optB86b-vdW predicts that Zr2Pt2Se7Te (P3m1) (+0.5% uniaxial strain along [1-100]) has a density of states within about 0.4 eV of the Fermi level of 0.261 states/eV per atom.